Calculated properties

Formula	Symmetry	System	Method	Remark	Result
oxidation of Ga(OH)2(H2O)-AsH2 (cluster representation of GaAs) at its Ga–As bond by the aqueous H2O2/H3O⁺ system	-	3 further explicit waters, etchant at 1 mol/L, its parts already together, multistep oxidation	ωB97M-V/C-PCM//B3LYP-D4	this method missed its lab check; includes the metal's uptake of water; the metal may hold too few waters	G_rel of the reactant complex (RC) at 25 °C, with the infinitely separated reactants set to zero -45.6 kJ/mol; Gibbs energy of the first intermediate relative to the separated reactants (with the bond whole and no new group other than water on the metal after the oxidant has split, 25 °C) -250.7 kJ/mol; Gibbs energy of the second intermediate relative to the separated reactants (with the bond whole and no new group other than water on the metal after the oxidant has split, 25 °C) -291.0 kJ/mol; ΔG‡ for Ga-As bond cleavage via TS3 measured from the separated reactants at 25 °C -274.3 kJ/mol; free energy of the product complex with respect to the isolated reactants at 25 °C -349.6 kJ/mol
elemental silicon-I	-	tellurium at a substitutional site (TeSi), in its lowest form at each charge	HSE06	-	ΔEf (q = +2, EF = E_VBM) at a hydrostatic volume change ΔV/V0 = -1.5% 126 meV; ΔEf (q = +2, EF = E_VBM) at a hydrostatic volume change ΔV/V0 = +1.5% -122 meV; change in defect formation energy at -2% biaxial strain in the (001) plane for charge state +2, with the Fermi level at the VBM 395 meV; change in defect formation energy at +2% biaxial strain in the (001) plane for charge state +2, with the Fermi level at the VBM 125 meV; change in defect formation energy at -1% strain under uniaxial stress along [110], charge state +2, Fermi level at the VBM 195 meV; change in defect formation energy at +1% strain under uniaxial stress along [110], charge state +2, Fermi level at the VBM 30 meV
addition reaction WO2Cl2 + BCl3 → WO(BCl2O)Cl3 in the gas phase	-	-	PBE0-D3(BJ)//ωB97X-D3(BJ)	not checked against measurements	ΔHr(T = 298 K) -88.2 kJ/mol
TiAlN2	I41/amd	nitrogen-vacancy-assisted migration of nitrogen-site manganese, an ordered alloy	r²SCAN	-	Bader charge of Mn in the lowest-energy configuration -1.93 e; m_Mn, lowest-energy state 0.04 μ_B; ΔV_rel (ground state) 10.6 Å^3; shortest Mn-Ti distance in the lowest-energy state 2.01 angstrom; shortest Mn-Al distance in the lowest-energy state 2.13 angstrom; shortest Mn-N distance in the lowest-energy state 2.41 angstrom
baddeleyite-type hafnium(IV) oxide	-	vanadium substituting for hafnium, in its lowest form at each charge	DD-r2SCAN	not checked against measurements	(+/0) level relative to the valence band maximum 1.82 eV; d(ET − EV)/dp, +1/0 level -6 meV/GPa; pressure coefficient of the depth of the (+1/0) charge transition level below the conduction band edge 14 meV/GPa
gas-phase reaction Al(Me-amd)(C2H5)2 → Al(Me-amd)(C2H5) + C2H5	-	Me-amd: N,N'-dimethylacetamidinate	a collision-limit estimate on ωB97M(2)//PBE0-D3(BJ) with Lindemann falloff	not checked against measurements	log10 of the upper-bound first-order rate constant (s⁻¹) at 300 °C under 100 Pa of N2 -10.6
AlHCl2(ads) on Al3Ti(110) with Al termination	-	-	RPBE//rev-vdW-DF2	the same calculation in rev-vdW-DF2 missed its lab check on binding energies	adsorption free energy in the harmonic approximation at 200 °C and 10 Pa 0.04 eV; adsorption free energy in the harmonic approximation at 300 °C and 10 Pa 0.29 eV; adsorption free energy in the harmonic approximation at 400 °C and 10 Pa 0.55 eV
AuAl	P21/m	cell with β = 92°	r²SCAN	not checked against measurements	E_f(Schottky) per formula unit, defects at infinite separation 1.54 eV; antisite defect pair formation energy in the dilute limit, without binding energy 1.94 eV; E_f(V_Au + Au_i) at infinite separation 2.58 eV; E_f(V_Al + Al_i) at infinite separation 2.75 eV
monoclinic zirconium(IV) oxide	-	boron substituting for oxygen (BO), on the 4e site with 3 Zr + 1 O neighbours at a mean 2.21 Å	r2SCAN with HSE06 band edges	a charge may not be stable; the host's gap may be too narrow	(+/0) level relative to the valence band maximum 4.31 eV; (+/0) level's depth below the conduction band minimum 0.90 eV; (0/-) level relative to the valence band maximum 4.35 eV; (0/-) level's depth below the conduction band minimum 0.86 eV
shorted TiN/BaTiO3/TiN ferroelectric capacitor (tetragonal P4mm film, all layers (001)-oriented)	-	16 cation planes thick, ending in TiO2 below and BaO above, rock-salt TiN strained to fit the film, abrupt single-domain model	LDA on r2SCAN+rVV10 geometries	not checked against measurements; the electrode is strained by up to 6.1%; carriers spilled into the film in r2SCAN+rVV10, so barriers and fields reflect a pinned band edge, not the interface; rough, as the potential in the film isn't linear; such voltages were far off in lab checks, mostly with the wrong sign	V_built-in (top-electrode minus bottom-electrode electron barrier, zero electric displacement) -0.30 V
ordered Hf0.5Zr0.5O2	Pc	titanium substituting for hafnium (TiHf), polar orthorhombic phase, Hf and Zr in alternate (001) planes, charge +2, spin 1, about C1 symmetry, nucleus: O with 2 Zr at 2.19 to 2.31 Å, 1 Ti at 2.21 Å and 1 O at 2.49 Å, with the most spin	r2SCAN on HSE06 geometries	a lower, rearranged state exists; in a test radical the isotropic part was over 25% off the all-electron value	a_iso(¹⁷O) -46.2 MHz; anisotropic ¹⁷O hyperfine coupling constant b (A∥ = a + 2b) -57.7 MHz
reaction MoF* + H* → Mo* + HF* on Mo(110)	-	-	optB88-vdW//rev-vdW-DF2	the same calculation in rev-vdW-DF2 missed its lab check; the saddle is only one stage's, and another may be higher; DFT didn't follow the whole path	Ea relative to separately adsorbed reactants 1.87 eV